Relaxed structures from a DFT study of Se on S's site beside a vacancy of S across the layer in free-standing monolayer 2H-MoS2

They can include metastable forms and reference structures, such as a clean host or a free molecule. Learned potentials proposed many of the starting structures, and made any amorphous part.

A slab (Mo36S70Se, charge +2), relaxed in r2SCAN+rVV10:
107
Lattice="19.0338 0 0 -9.5169 16.4837 0 0 0 19" pbc="T T F"
S 6.32 1.824 7.812
S 9.517 1.824 7.796
S 12.714 1.824 7.813
S 4.736 4.565 7.812
S 7.924 4.571 7.784
S 11.111 4.571 7.785
S 14.298 4.565 7.812
S -3.154 7.307 7.812
S 0 7.281 7.837
S 3.153 7.308 7.812
S 6.335 7.323 7.784
S 9.517 7.326 7.778
S 12.699 7.322 7.784
S -4.753 10.076 7.795
S -1.581 10.064 7.81
S 1.581 10.064 7.81
S 4.753 10.076 7.795
S 7.928 10.083 7.784
S 11.106 10.083 7.784
S -6.351 12.845 7.812
S -3.177 12.829 7.81
S 0 12.82 7.811
S 3.177 12.829 7.811
S 6.35 12.845 7.812
S 9.517 12.846 7.812
S -4.797 15.59 7.836
S -1.596 15.568 7.811
S 1.596 15.567 7.811
S 4.797 15.59 7.838
S 3.073 1.83 7.881
S 15.961 1.829 7.882
S -1.535 4.493 7.882
S 1.535 4.493 7.882
S -7.979 15.655 7.88
S 7.978 15.654 7.882
Mo 7.927 2.748 9.345
Mo 11.107 2.748 9.346
Mo 6.34 5.492 9.34
Mo 9.517 5.492 9.33
Mo 12.694 5.491 9.341
Mo -4.757 8.238 9.345
Mo 4.757 8.238 9.345
Mo 7.929 8.243 9.33
Mo 11.104 8.242 9.33
Mo -6.347 10.992 9.345
Mo 6.346 10.991 9.345
Mo 9.517 10.994 9.34
Mo 3.141 0.018 9.426
Mo 6.335 0.002 9.37
Mo 9.517 0 9.357
Mo 12.699 0.002 9.371
Mo 15.893 0.018 9.427
Mo 4.745 2.744 9.373
Mo 14.289 2.744 9.375
Mo -3.164 5.483 9.374
Mo 0 5.458 9.427
Mo 3.163 5.483 9.373
Mo -1.584 8.232 9.37
Mo 1.583 8.232 9.37
Mo -3.173 10.989 9.356
Mo 0 10.986 9.364
Mo 3.172 10.988 9.356
Mo -7.936 13.749 9.373
Mo -4.766 13.743 9.37
Mo -1.588 13.737 9.364
Mo 1.588 13.737 9.364
Mo 4.766 13.742 9.37
Mo 7.936 13.749 9.374
Mo 0.001 0.032 9.484
Mo -1.558 2.73 9.486
Mo 1.558 2.729 9.484
S 6.349 1.84 10.912
S 9.517 1.839 10.899
S 12.685 1.84 10.913
S 4.771 4.585 10.912
S 7.934 4.584 10.89
S 11.1 4.584 10.891
S 14.263 4.585 10.914
S -3.182 7.325 10.912
S 0 7.329 10.936
S 3.182 7.325 10.912
S 6.351 7.326 10.89
S 9.517 7.326 10.88
S 12.682 7.326 10.89
S -4.765 10.069 10.899
S -1.59 10.072 10.914
S 1.59 10.072 10.914
S 4.765 10.069 10.899
S 7.934 10.067 10.89
S 11.1 10.067 10.89
S -6.35 12.812 10.911
S -3.175 12.817 10.914
S 0 12.82 10.915
S 3.175 12.817 10.914
S 6.35 12.811 10.912
S 9.517 12.806 10.912
S -4.756 15.566 10.935
S -1.585 15.571 10.914
S 1.585 15.571 10.914
S 4.756 15.565 10.937
S 3.187 1.855 10.987
S 15.847 1.855 10.989
S -1.614 4.579 10.988
S 1.614 4.578 10.987
S -7.944 15.543 10.987
S 7.945 15.542 10.987
Se 0 1.83 11.222

A slab (Mo36S70Se, charge +2, net moment 2 μB), relaxed in r2SCAN+rVV10:
107
Lattice="19.0338 0 0 -9.5169 16.4837 0 0 0 19" pbc="T T F"
S 6.33 1.828 7.836
S 9.517 1.831 7.83
S 12.705 1.829 7.839
S 4.748 4.572 7.836
S 7.928 4.575 7.821
S 11.107 4.575 7.822
S 14.286 4.572 7.839
S -3.163 7.312 7.837
S 3.163 7.313 7.835
S 6.34 7.324 7.82
S 9.517 7.325 7.816
S 12.693 7.323 7.821
S -4.758 10.073 7.827
S -1.585 10.06 7.839
S 1.585 10.06 7.839
S 4.758 10.073 7.828
S 7.93 10.077 7.821
S 11.103 10.077 7.82
S -6.351 12.834 7.836
S -3.182 12.828 7.839
S 0.001 12.821 7.839
S 3.183 12.828 7.84
S 6.351 12.835 7.838
S 9.517 12.833 7.837
S -1.597 15.572 7.84
S 1.598 15.573 7.841
S 3.102 1.835 7.892
S 15.933 1.835 7.897
S -1.554 4.512 7.894
S 1.554 4.515 7.892
S 0 7.277 7.864
S -7.972 15.628 7.893
S -4.8 15.592 7.864
S 4.801 15.592 7.868
S 7.97 15.628 7.896
Mo 3.137 0.019 9.449
Mo 6.335 0.007 9.398
Mo 9.516 0.005 9.387
Mo 12.699 0.006 9.4
Mo 4.754 2.747 9.398
Mo 7.927 2.748 9.381
Mo 11.107 2.749 9.382
Mo 14.281 2.748 9.402
Mo -3.17 5.489 9.4
Mo -0.001 5.454 9.449
Mo 3.171 5.489 9.398
Mo 6.346 5.495 9.377
Mo 9.516 5.495 9.372
Mo 12.688 5.493 9.379
Mo -1.587 8.227 9.397
Mo 1.588 8.229 9.397
Mo 4.758 8.238 9.38
Mo 7.931 8.24 9.372
Mo 11.104 8.241 9.372
Mo 14.274 8.238 9.38
Mo -3.174 10.987 9.385
Mo -0.001 10.984 9.389
Mo 3.175 10.985 9.386
Mo 6.349 10.99 9.381
Mo 9.516 10.988 9.378
Mo 12.686 10.989 9.38
Mo -7.934 13.74 9.399
Mo -4.77 13.742 9.396
Mo -1.591 13.737 9.389
Mo 1.592 13.739 9.39
Mo 4.769 13.742 9.399
Mo 7.935 13.74 9.4
Mo 15.898 0.02 9.452
Mo 1.594 2.751 9.488
Mo 17.44 2.751 9.494
Mo 9.517 16.474 9.494
S 6.349 1.839 10.948
S 9.516 1.838 10.936
S 4.769 4.584 10.945
S 7.933 4.583 10.93
S 11.1 4.583 10.931
S 14.265 4.586 10.947
S -3.182 7.326 10.947
S 3.182 7.326 10.948
S 6.35 7.326 10.93
S 9.517 7.326 10.925
S 12.684 7.326 10.93
S -4.764 10.07 10.934
S -1.59 10.07 10.942
S 1.589 10.07 10.942
S 4.764 10.069 10.935
S 7.933 10.067 10.93
S 11.101 10.068 10.93
S -6.349 12.811 10.947
S -3.177 12.818 10.942
S 0 12.82 10.939
S 3.176 12.817 10.943
S 6.349 12.811 10.948
S 9.518 12.807 10.946
S -1.587 15.571 10.943
S 1.586 15.571 10.944
S 12.684 1.839 10.95
S 3.193 1.858 11.008
S 15.841 1.859 11.014
S -1.62 4.584 11.011
S 1.62 4.583 11.008
S 0 7.324 10.963
S -7.943 15.535 11.011
S 7.945 15.535 11.013
S -4.76 15.568 10.963
S 4.76 15.568 10.966
Se 0.002 1.832 11.184

A slab (Mo36S70Se, charge +1, net moment 1 μB), relaxed in r2SCAN+rVV10:
107
Lattice="19.0338 0 0 -9.5169 16.4837 0 0 0 19" pbc="T T F"
S 6.322 1.825 7.815
S 9.517 1.826 7.8
S 12.712 1.825 7.815
S 4.739 4.567 7.815
S 7.925 4.572 7.791
S 11.109 4.572 7.79
S 14.295 4.567 7.815
S -3.156 7.309 7.815
S 0 7.281 7.841
S 3.156 7.309 7.815
S 6.337 7.323 7.791
S 9.517 7.326 7.784
S 12.697 7.323 7.791
S -4.754 10.075 7.8
S -1.582 10.064 7.814
S 1.582 10.063 7.814
S 4.754 10.075 7.8
S 7.929 10.081 7.791
S 11.105 10.081 7.791
S -6.351 12.843 7.815
S -3.178 12.828 7.814
S 0 12.82 7.814
S 3.178 12.828 7.814
S 6.351 12.842 7.815
S 9.517 12.842 7.815
S -4.797 15.59 7.842
S -1.596 15.569 7.814
S 1.596 15.569 7.814
S 4.797 15.59 7.841
S 3.079 1.83 7.882
S 15.955 1.83 7.882
S -1.538 4.498 7.882
S 1.539 4.498 7.882
S -7.977 15.649 7.882
S 7.977 15.649 7.882
Mo 6.342 5.492 9.349
Mo 9.517 5.493 9.34
Mo 12.693 5.492 9.349
Mo 7.93 8.242 9.34
Mo 11.104 8.242 9.34
Mo 9.517 10.992 9.349
Mo 3.141 0.017 9.431
Mo 6.336 0.003 9.375
Mo 9.517 0 9.362
Mo 12.698 0.003 9.375
Mo 15.893 0.017 9.43
Mo 4.746 2.746 9.38
Mo 7.927 2.747 9.353
Mo 11.107 2.747 9.353
Mo 14.288 2.746 9.379
Mo -3.165 5.484 9.379
Mo 0 5.458 9.43
Mo 3.165 5.484 9.38
Mo -4.757 8.238 9.353
Mo -1.585 8.232 9.375
Mo 1.585 8.232 9.375
Mo 4.757 8.238 9.353
Mo -6.347 10.991 9.353
Mo -3.173 10.988 9.362
Mo 0 10.986 9.368
Mo 3.173 10.988 9.362
Mo 6.347 10.991 9.353
Mo -7.936 13.747 9.38
Mo -4.766 13.742 9.375
Mo -1.588 13.737 9.368
Mo 1.588 13.737 9.368
Mo 4.766 13.742 9.375
Mo 7.936 13.747 9.379
Mo 0 0.028 9.485
Mo -1.561 2.732 9.485
Mo 1.561 2.732 9.485
S 6.35 1.839 10.921
S 9.517 1.837 10.908
S 12.684 1.839 10.921
S 4.771 4.585 10.921
S 7.935 4.583 10.901
S 11.1 4.583 10.901
S 14.263 4.585 10.921
S -3.182 7.326 10.921
S 0 7.329 10.943
S 3.182 7.326 10.921
S 6.351 7.326 10.901
S 9.517 7.326 10.892
S 12.683 7.326 10.901
S -4.764 10.07 10.908
S -1.589 10.073 10.922
S 1.589 10.073 10.922
S 4.764 10.07 10.908
S 7.933 10.067 10.901
S 11.101 10.067 10.901
S -6.349 12.812 10.921
S -3.174 12.817 10.922
S 0 12.82 10.922
S 3.174 12.817 10.922
S 6.349 12.811 10.921
S 9.517 12.806 10.921
S -4.755 15.566 10.943
S -1.584 15.57 10.922
S 1.585 15.57 10.922
S 4.755 15.566 10.943
S 3.187 1.856 10.991
S 15.847 1.855 10.991
S -1.615 4.579 10.991
S 1.615 4.579 10.991
S -7.944 15.542 10.992
S 7.944 15.542 10.991
Se 0 1.831 11.216

A slab (Mo36S70Se, charge +1, net moment 3 μB), relaxed in r2SCAN+rVV10:
107
Lattice="19.0338 0 0 -9.5169 16.4837 0 0 0 19" pbc="T T F"
S 9.517 1.828 7.836
S 7.929 4.574 7.832
S 11.104 4.573 7.831
S -3.167 7.304 7.85
S 6.339 7.319 7.83
S 9.516 7.326 7.819
S 12.694 7.319 7.829
S -4.757 10.073 7.827
S -1.585 10.062 7.839
S 1.584 10.062 7.84
S 4.757 10.073 7.828
S 7.93 10.076 7.819
S 11.103 10.076 7.818
S -6.346 12.836 7.836
S -3.178 12.825 7.838
S 0 12.821 7.837
S 3.178 12.825 7.839
S 6.345 12.836 7.836
S 9.517 12.838 7.834
S -1.593 15.569 7.843
S 1.592 15.569 7.843
S 3.129 1.827 7.905
S 6.334 1.828 7.853
S 12.699 1.828 7.853
S 15.903 1.825 7.903
S -1.56 4.495 7.934
S 1.56 4.495 7.935
S 4.746 4.569 7.864
S 14.287 4.569 7.863
S 0 7.297 7.869
S 3.167 7.304 7.851
S -7.964 15.637 7.898
S -4.787 15.587 7.873
S 4.786 15.586 7.873
S 7.962 15.637 7.899
Mo 9.517 0 9.395
Mo 4.768 2.744 9.428
Mo 7.933 2.745 9.394
Mo 11.101 2.745 9.394
Mo 14.265 2.744 9.427
Mo -3.17 5.489 9.43
Mo 3.169 5.489 9.431
Mo 6.352 5.491 9.395
Mo 9.517 5.499 9.382
Mo 12.682 5.491 9.394
Mo -4.761 8.246 9.388
Mo -1.593 8.233 9.405
Mo 1.593 8.233 9.406
Mo 4.76 8.246 9.389
Mo 7.931 8.243 9.376
Mo 11.103 8.243 9.376
Mo -3.173 10.986 9.388
Mo 0 10.989 9.392
Mo 3.172 10.986 9.388
Mo 6.349 10.99 9.381
Mo 9.517 10.993 9.375
Mo 12.685 10.99 9.38
Mo -7.931 13.742 9.397
Mo -4.763 13.738 9.401
Mo -1.589 13.733 9.394
Mo 1.589 13.733 9.394
Mo 4.762 13.738 9.402
Mo 7.931 13.742 9.397
Mo -3.169 16.482 9.411
Mo 3.169 16.482 9.411
Mo -0.001 0.004 9.49
Mo 3.154 0.01 9.46
Mo 15.879 0.009 9.461
Mo 0 5.499 9.46
Mo 1.685 2.727 9.561
Mo 17.349 2.725 9.558
S 7.941 4.582 10.946
S 11.093 4.582 10.946
S 6.353 7.333 10.94
S 9.517 7.332 10.933
S 12.681 7.332 10.939
S -4.766 10.078 10.94
S -1.589 10.077 10.948
S 1.589 10.077 10.949
S 4.766 10.078 10.941
S 7.935 10.073 10.932
S 11.098 10.073 10.932
S -6.35 12.811 10.948
S -3.173 12.813 10.949
S 0 12.818 10.949
S 3.173 12.813 10.949
S 6.35 12.811 10.948
S 9.517 12.81 10.942
S 6.37 1.829 10.966
S 9.517 1.831 10.951
S 12.664 1.83 10.966
S -1.606 4.619 11.032
S 1.605 4.621 11.033
S 4.78 4.59 10.971
S 14.253 4.591 10.97
S -3.189 7.339 10.962
S 3.189 7.34 10.963
S 0 7.352 10.975
S -7.945 15.531 11.01
S 7.945 15.532 11.01
S -4.746 15.554 10.974
S -1.579 15.561 10.955
S 1.579 15.561 10.956
S 4.746 15.554 10.975
S 3.25 1.823 11.058
S 15.784 1.825 11.057
Se -0.001 1.838 11.182

A slab (Mo36S70Se), relaxed in r2SCAN+rVV10:
107
Lattice="19.0338 0 0 -9.5169 16.4837 0 0 0 19" pbc="T T F"
S 6.317 1.827 7.801
S 9.518 1.827 7.789
S 12.718 1.827 7.803
S 4.738 4.565 7.801
S 7.924 4.573 7.781
S 11.11 4.572 7.781
S 14.296 4.565 7.802
S -3.156 7.302 7.801
S 0 7.277 7.83
S 3.156 7.303 7.8
S 6.337 7.322 7.78
S 9.517 7.326 7.774
S 12.697 7.322 7.781
S -4.756 10.074 7.788
S -1.583 10.061 7.8
S 1.584 10.061 7.8
S 4.756 10.075 7.788
S 7.93 10.082 7.781
S 11.104 10.082 7.781
S -6.357 12.846 7.802
S -3.181 12.828 7.8
S 0.001 12.82 7.799
S 3.182 12.829 7.801
S 6.357 12.847 7.803
S 9.517 12.846 7.803
S -4.798 15.59 7.831
S -1.597 15.57 7.801
S 1.599 15.57 7.801
S 4.801 15.591 7.834
S 3.071 1.828 7.87
S 15.963 1.828 7.871
S -1.534 4.49 7.87
S 1.533 4.489 7.871
S -7.98 15.657 7.872
S 7.981 15.657 7.874
Mo 9.517 0 9.349
Mo 7.926 2.745 9.342
Mo 11.109 2.746 9.343
Mo 6.341 5.492 9.34
Mo 9.517 5.493 9.331
Mo 12.693 5.491 9.34
Mo -4.755 8.237 9.341
Mo 4.755 8.237 9.341
Mo 7.93 8.242 9.331
Mo 11.104 8.242 9.331
Mo -6.346 10.994 9.342
Mo -3.173 10.987 9.348
Mo 3.174 10.988 9.349
Mo 6.347 10.994 9.343
Mo 9.517 10.994 9.341
Mo 3.144 0.016 9.422
Mo 6.336 0.003 9.363
Mo 12.699 0.003 9.364
Mo 15.892 0.018 9.424
Mo 4.742 2.748 9.371
Mo 14.292 2.748 9.373
Mo 0 5.459 9.42
Mo 3.166 5.479 9.37
Mo 15.868 5.479 9.371
Mo -1.585 8.23 9.362
Mo 1.585 8.23 9.362
Mo 0 10.985 9.353
Mo -4.767 13.741 9.363
Mo -1.588 13.737 9.353
Mo 1.589 13.737 9.354
Mo 4.767 13.742 9.364
Mo 7.94 13.75 9.373
Mo -7.94 13.75 9.373
Mo 0.001 0.046 9.485
Mo -1.547 2.724 9.484
Mo 1.547 2.722 9.482
S 6.349 1.838 10.912
S 9.517 1.835 10.898
S 12.686 1.838 10.913
S 4.768 4.584 10.912
S 7.933 4.581 10.891
S 11.101 4.581 10.892
S 14.266 4.584 10.913
S -3.18 7.325 10.911
S 0 7.332 10.932
S 3.18 7.325 10.911
S 6.348 7.326 10.891
S 9.517 7.326 10.885
S 12.686 7.326 10.891
S -4.762 10.07 10.897
S -1.589 10.072 10.908
S 1.589 10.072 10.908
S 4.763 10.07 10.897
S 7.932 10.07 10.892
S 11.102 10.069 10.892
S -6.348 12.813 10.913
S -3.173 12.816 10.909
S 0 12.819 10.907
S 3.173 12.817 10.909
S 6.349 12.813 10.913
S 9.517 12.809 10.914
S -4.752 15.563 10.934
S -1.584 15.569 10.909
S 1.584 15.569 10.909
S 4.753 15.564 10.935
S 3.184 1.854 10.98
S 15.85 1.854 10.982
S -1.611 4.578 10.98
S 1.612 4.576 10.978
S -7.943 15.546 10.982
S 7.946 15.546 10.982
Se 0 1.832 11.226

A slab (Mo36S70Se, net moment 2 μB), relaxed in r2SCAN+rVV10:
107
Lattice="19.0338 0 0 -9.5169 16.4837 0 0 0 19" pbc="T T F"
S 6.333 1.822 7.836
S 9.519 1.827 7.828
S 12.706 1.832 7.847
S 4.744 4.564 7.834
S 7.929 4.572 7.817
S 11.11 4.574 7.827
S -3.165 7.31 7.847
S 3.158 7.307 7.828
S 6.34 7.321 7.811
S 9.519 7.324 7.812
S 12.696 7.321 7.826
S -4.755 10.073 7.827
S -1.585 10.062 7.833
S 1.582 10.064 7.826
S 4.757 10.074 7.815
S 7.932 10.079 7.811
S 11.107 10.077 7.816
S -6.343 12.834 7.835
S -3.176 12.825 7.835
S 0 12.82 7.83
S 3.178 12.828 7.827
S 6.352 12.841 7.828
S 9.521 12.84 7.833
S -1.592 15.568 7.836
S 1.595 15.571 7.834
S 3.113 1.813 7.882
S 15.924 1.849 7.913
S -1.571 4.514 7.914
S 1.548 4.494 7.902
S 14.29 4.569 7.864
S -0.004 7.286 7.86
S -7.945 15.628 7.882
S -4.784 15.582 7.865
S 4.79 15.591 7.86
S 7.984 15.643 7.902
Mo 6.344 0 9.4
Mo 12.692 0.002 9.4
Mo 15.881 0.015 9.446
Mo 4.756 2.739 9.399
Mo 7.929 2.746 9.38
Mo 11.1 2.746 9.387
Mo 14.269 2.743 9.428
Mo -3.172 5.501 9.428
Mo -0.003 5.469 9.446
Mo 3.167 5.483 9.396
Mo 6.343 5.491 9.372
Mo 9.515 5.494 9.372
Mo 12.686 5.496 9.392
Mo -4.76 8.243 9.387
Mo -1.587 8.237 9.4
Mo 1.586 8.234 9.389
Mo 4.757 8.237 9.369
Mo 7.929 8.242 9.363
Mo 11.102 8.243 9.371
Mo -6.345 10.991 9.379
Mo -3.171 10.988 9.386
Mo 0.001 10.986 9.384
Mo 3.173 10.988 9.375
Mo 6.347 10.992 9.369
Mo 9.518 10.991 9.371
Mo -7.926 13.742 9.398
Mo -4.759 13.736 9.399
Mo -1.586 13.735 9.389
Mo 1.589 13.736 9.384
Mo 4.764 13.739 9.39
Mo 7.937 13.746 9.395
Mo 0 16.482 9.386
Mo 3.157 0.008 9.452
Mo 1.616 2.709 9.497
Mo -9.471 16.478 9.495
Mo 17.385 2.781 9.56
S 6.355 1.835 10.948
S 9.512 1.832 10.939
S 4.768 4.583 10.94
S 7.93 4.582 10.929
S 11.092 4.582 10.938
S 3.181 7.326 10.938
S 6.347 7.327 10.922
S 9.512 7.328 10.923
S 12.68 7.333 10.938
S -4.762 10.076 10.938
S -1.584 10.077 10.944
S 1.592 10.073 10.936
S 4.763 10.07 10.923
S 7.931 10.07 10.921
S 11.099 10.072 10.928
S -6.344 12.809 10.947
S -3.168 12.816 10.946
S 0.004 12.817 10.94
S 3.175 12.814 10.936
S 6.349 12.812 10.938
S 9.517 12.809 10.94
S -1.58 15.565 10.947
S 1.583 15.563 10.945
S 3.209 1.849 11.018
S 12.665 1.829 10.96
S 15.799 1.823 11.044
S -1.611 4.636 11.043
S 1.613 4.584 11
S 14.255 4.59 10.968
S -3.183 7.347 10.96
S 0.006 7.335 10.961
S -7.93 15.527 11.016
S 7.94 15.541 11
S -4.745 15.559 10.969
S 4.753 15.557 10.961
Se -0.004 1.833 11.189

A slab (Mo36S70Se, charge +1, net moment 1 μB), relaxed in HSE06:
107
Lattice="18.902 0 0 -9.451 16.3696 0 0 0 19" pbc="T T F"
S 6.289 1.814 7.848
S 9.451 1.815 7.839
S 12.613 1.814 7.849
S 4.717 4.542 7.847
S 7.873 4.543 7.83
S 11.029 4.543 7.831
S 14.185 4.542 7.848
S -3.141 7.267 7.848
S 3.141 7.267 7.848
S 6.296 7.275 7.83
S 9.451 7.275 7.826
S 12.606 7.274 7.831
S -4.723 10.005 7.839
S 4.723 10.005 7.839
S 7.874 10.008 7.831
S 11.028 10.007 7.831
S -6.303 12.744 7.848
S 6.303 12.744 7.849
S 9.451 12.742 7.848
S 3.085 1.821 7.902
S 15.817 1.821 7.903
S -1.545 4.488 7.902
S 1.545 4.488 7.902
S 0 7.234 7.875
S -1.572 9.995 7.85
S 1.572 9.995 7.85
S -3.156 12.738 7.85
S 0 12.732 7.851
S 3.156 12.738 7.851
S -7.911 15.515 7.902
S -4.761 15.48 7.875
S -1.584 15.462 7.85
S 1.584 15.462 7.851
S 4.761 15.481 7.875
S 7.911 15.515 7.903
Mo 3.117 0.019 9.448
Mo 6.293 0.005 9.403
Mo 9.451 0.001 9.393
Mo 12.609 0.005 9.403
Mo 15.785 0.019 9.449
Mo 4.722 2.728 9.402
Mo 7.874 2.73 9.385
Mo 11.028 2.73 9.385
Mo 14.18 2.728 9.403
Mo 0 5.418 9.448
Mo -3.149 5.453 9.403
Mo 3.149 5.453 9.402
Mo 6.301 5.457 9.381
Mo 9.451 5.456 9.375
Mo 12.6 5.457 9.382
Mo -1.576 8.176 9.403
Mo 1.576 8.176 9.402
Mo 4.726 8.182 9.385
Mo 7.876 8.185 9.375
Mo 11.026 8.185 9.375
Mo 14.176 8.182 9.385
Mo -3.152 10.912 9.392
Mo 0 10.909 9.397
Mo 3.152 10.912 9.392
Mo 6.303 10.913 9.385
Mo 9.451 10.912 9.382
Mo 12.599 10.913 9.385
Mo -7.878 13.644 9.403
Mo -4.734 13.645 9.403
Mo -1.578 13.643 9.397
Mo 1.578 13.643 9.397
Mo 4.734 13.645 9.403
Mo 7.878 13.644 9.403
Mo 1.583 2.733 9.49
Mo 17.319 2.733 9.49
Mo 9.451 16.36 9.49
S 6.308 1.826 10.944
S 9.451 1.824 10.934
S 12.594 1.827 10.945
S 4.738 4.554 10.941
S 7.88 4.552 10.928
S 11.022 4.552 10.928
S 14.164 4.554 10.942
S -3.161 7.278 10.944
S 3.161 7.278 10.944
S 6.307 7.276 10.928
S 9.451 7.275 10.922
S 12.595 7.276 10.928
S -4.73 10.001 10.934
S -1.578 10.002 10.944
S 1.578 10.002 10.944
S 4.73 10 10.934
S 7.878 9.998 10.928
S 11.024 9.998 10.928
S -6.304 12.721 10.944
S -3.153 12.73 10.944
S 0 12.732 10.943
S 3.152 12.73 10.944
S 6.304 12.721 10.944
S 9.451 12.717 10.942
S -1.575 15.463 10.944
S 1.574 15.463 10.944
S 3.171 1.848 11.002
S 15.731 1.848 11.003
S -1.61 4.55 11.003
S 1.611 4.55 11.002
S 0 7.274 10.958
S -7.89 15.427 11.003
S 7.891 15.427 11.003
S -4.726 15.461 10.958
S 4.727 15.46 10.959
Se 0 1.819 11.174

A slab (Mo36S70Se), relaxed in HSE06:
107
Lattice="18.902 0 0 -9.451 16.3696 0 0 0 19" pbc="T T F"
S 6.272 1.815 7.811
S 9.451 1.815 7.796
S 12.631 1.815 7.812
S 4.703 4.533 7.811
S 7.868 4.541 7.787
S 11.034 4.541 7.787
S 14.2 4.533 7.81
S 0 7.225 7.843
S -3.133 7.251 7.811
S 3.133 7.251 7.811
S 6.292 7.271 7.787
S 9.451 7.275 7.779
S 12.61 7.271 7.787
S -4.722 10.005 7.796
S -1.572 9.991 7.81
S 1.573 9.991 7.81
S 4.723 10.005 7.796
S 7.875 10.013 7.787
S 11.028 10.013 7.787
S -3.159 12.74 7.81
S 0 12.732 7.808
S 3.16 12.74 7.81
S -6.313 12.759 7.812
S 6.313 12.759 7.812
S 9.451 12.758 7.812
S -4.768 15.484 7.844
S -1.587 15.463 7.81
S 1.588 15.463 7.81
S 4.769 15.484 7.844
S 3.049 1.816 7.883
S 15.854 1.815 7.882
S -1.522 4.46 7.882
S 1.522 4.459 7.883
S -7.925 15.549 7.883
S 7.925 15.549 7.884
Mo 9.451 0.001 9.349
Mo 7.871 2.727 9.341
Mo 11.032 2.727 9.341
Mo 6.297 5.454 9.339
Mo 9.451 5.455 9.328
Mo 12.605 5.454 9.339
Mo -4.722 8.18 9.341
Mo 4.722 8.18 9.341
Mo 7.875 8.185 9.328
Mo 11.027 8.185 9.328
Mo -6.303 10.918 9.341
Mo -3.151 10.912 9.349
Mo 3.152 10.912 9.349
Mo 6.303 10.918 9.342
Mo 9.451 10.917 9.339
Mo 3.12 0.017 9.427
Mo 6.291 0.004 9.366
Mo 12.611 0.004 9.366
Mo 15.782 0.017 9.427
Mo 4.709 2.729 9.374
Mo 14.193 2.73 9.374
Mo 0 5.421 9.426
Mo 3.144 5.441 9.374
Mo 15.758 5.441 9.374
Mo -1.574 8.174 9.365
Mo 1.575 8.174 9.365
Mo 0 10.909 9.354
Mo -4.734 13.647 9.365
Mo -1.578 13.642 9.355
Mo 1.578 13.642 9.355
Mo 4.735 13.647 9.366
Mo -7.885 13.654 9.375
Mo 7.886 13.654 9.375
Mo 0 0.044 9.489
Mo -1.536 2.706 9.488
Mo 1.537 2.705 9.489
S 6.306 1.826 10.905
S 9.451 1.824 10.889
S 12.596 1.826 10.905
S 4.738 4.554 10.905
S 7.88 4.55 10.881
S 11.023 4.551 10.881
S 14.165 4.554 10.906
S -3.16 7.276 10.905
S 0 7.283 10.928
S 3.16 7.276 10.905
S 6.306 7.276 10.881
S 9.451 7.275 10.873
S 12.597 7.276 10.881
S -4.73 10 10.888
S -1.578 10.004 10.901
S 1.579 10.004 10.901
S 4.731 10 10.889
S 7.878 9.998 10.882
S 11.025 9.998 10.881
S -6.304 12.723 10.906
S -3.151 12.728 10.902
S 0 12.731 10.9
S 3.151 12.728 10.902
S 6.305 12.723 10.906
S 9.451 12.718 10.906
S -4.718 15.456 10.929
S -1.572 15.462 10.902
S 1.573 15.462 10.902
S 4.719 15.456 10.929
S 3.163 1.844 10.978
S 15.74 1.844 10.977
S -1.603 4.545 10.977
S 1.603 4.545 10.977
S -7.891 15.436 10.978
S 7.892 15.437 10.978
Se 0 1.818 11.221

A slab (Mo36S70Se, charge +2), relaxed in HSE06:
107
Lattice="18.902 0 0 -9.451 16.3696 0 0 0 19" pbc="T T F"
S 6.287 1.809 7.839
S 9.451 1.811 7.827
S 12.615 1.809 7.841
S 4.712 4.538 7.838
S 7.872 4.541 7.815
S 11.03 4.541 7.816
S 14.19 4.538 7.839
S -3.136 7.267 7.84
S 3.136 7.267 7.839
S 6.294 7.274 7.815
S 9.451 7.275 7.811
S 12.608 7.274 7.816
S -4.72 10.007 7.826
S -1.57 9.998 7.84
S 1.57 9.998 7.84
S 4.719 10.007 7.827
S 7.873 10.01 7.816
S 11.029 10.009 7.816
S -6.301 12.748 7.84
S -3.152 12.738 7.84
S 0 12.731 7.842
S 3.152 12.738 7.841
S 6.3 12.748 7.841
S 9.451 12.747 7.839
S -1.582 15.458 7.841
S 1.582 15.458 7.841
S 3.07 1.816 7.899
S 15.831 1.817 7.901
S -1.534 4.478 7.9
S 1.534 4.478 7.899
S 0 7.238 7.862
S -7.915 15.53 7.9
S -4.757 15.477 7.862
S 4.757 15.478 7.864
S 7.915 15.529 7.901
Mo 3.119 0.017 9.437
Mo 6.293 0.002 9.391
Mo 9.451 -0.001 9.382
Mo 12.609 0.002 9.393
Mo 15.782 0.017 9.438
Mo 4.719 2.725 9.387
Mo 7.875 2.729 9.369
Mo 11.027 2.729 9.37
Mo 14.183 2.725 9.389
Mo 0 5.42 9.437
Mo -3.145 5.451 9.388
Mo 3.145 5.451 9.387
Mo 6.298 5.454 9.363
Mo 9.451 5.455 9.357
Mo 12.604 5.455 9.364
Mo -1.574 8.177 9.391
Mo 1.573 8.176 9.391
Mo 4.726 8.182 9.369
Mo 7.875 8.185 9.356
Mo 11.027 8.185 9.357
Mo 14.175 8.182 9.37
Mo -3.15 10.912 9.381
Mo 0 10.911 9.388
Mo 3.15 10.912 9.381
Mo 6.302 10.912 9.37
Mo 9.451 10.915 9.364
Mo 12.599 10.913 9.37
Mo -7.877 13.648 9.389
Mo -4.731 13.646 9.391
Mo -1.577 13.641 9.388
Mo 1.576 13.641 9.389
Mo 4.731 13.646 9.393
Mo 7.877 13.648 9.389
Mo 0 0.01 9.483
Mo -1.566 2.722 9.482
Mo 1.565 2.722 9.481
S 6.306 1.828 10.925
S 9.451 1.826 10.918
S 12.596 1.828 10.927
S 4.738 4.554 10.923
S 7.879 4.553 10.909
S 11.022 4.553 10.91
S 14.164 4.554 10.925
S -3.161 7.275 10.926
S 0 7.273 10.944
S 3.161 7.275 10.925
S 6.308 7.275 10.909
S 9.451 7.275 10.901
S 12.594 7.275 10.91
S -4.732 9.999 10.917
S -1.579 10.002 10.931
S 1.578 10.002 10.931
S 4.732 9.999 10.918
S 7.879 9.996 10.91
S 11.023 9.996 10.91
S -6.306 12.722 10.926
S -3.153 12.729 10.931
S 0 12.731 10.934
S 3.153 12.728 10.932
S 6.306 12.721 10.927
S 9.451 12.717 10.925
S -4.727 15.46 10.945
S -1.575 15.463 10.931
S 1.574 15.463 10.932
S 4.727 15.46 10.946
S 3.166 1.847 10.989
S 15.735 1.847 10.991
S -1.608 4.547 10.99
S 1.608 4.546 10.989
S -7.892 15.431 10.991
S 7.892 15.431 10.991
Se 0 1.819 11.189
